{"formula": "NbTa", "sg": "P4/mmm", "xc": "PBE", "remark": "without LO-TO splitting", "highest-frequency Γ mode without LO–TO splitting [cm-1]": 182}